Computed values

Calculations on MnFeCo2 intermetallic (space group Fm-3m) (double counting: fixed, kelvin: 600) with PBEsol+DMFT at 600 K with a fixed double counting, paramagnetic yield a gap in the paramagnetic DMFT spectral function of 0.0 eV, a largest long-time local moment (z component, paramagnetic DMFT) of 3.3 μ_B and a largest instantaneous local magnetic moment along one axis from DMFT of 3.50 μ_B.